We ran TASK on P on Si's site near the interface of HfO2/SiO2 on Si0.75Ge0.25(001) strained to Si (2.1 Å into the Si0.75Ge0.25 from interface 1, the upper (001) face of Si0.75Ge0.25 against SiO2) (remark: one site in one model; includes a wider rearrangement of the stack; the same calculation in HSE06 missed its lab check) and found that its ε(+1/0) − E_VBM, Si0.75Ge0.25 is 0.35 eV.
When interstitial H near the interface of nitrided SiO2 on Si0.75Ge0.25(110) strained to Si (5.1 Å into the amorphous SiO2 from interface 2, bonded to 1 O at charge +1, bonded to 1 Si at charge -1) is calculated with HISS (remark: one site in one model; one charge is only metastable; its depth differs with its charge; the same calculation in HSE06 missed its lab check), the ε(+1/0) − E_VBM, Si0.75Ge0.25 is 1.61 eV and the ε(0/-1) − E_VBM, Si0.75Ge0.25 is -0.17 eV.